First-principles data

CCSD(T) with measured sublimation enthalpies predicts that the reaction Ru(cymene)(chd)(g) + 5 CH3CH2OH(g) → Ru(s) + 5 CH3CHO(g) + 8 C2H4(g) (chd: 1,3-cyclohexadiene, cymene: p-cymene) has a reaction enthalpy at 298 K of 6.69 eV. ωB97M-V//ωB97X-D3(BJ) gives gaseous Ni(Me-amd)I (Me-amd: N,N'-dimethylacetamidinate) a ground-state spin multiplicity of 3.